Compound, Symmetry, Theory, V/N [Å^3/atom]
Nb4Pd4Si3Ge, Pm, PBEsol, 15.0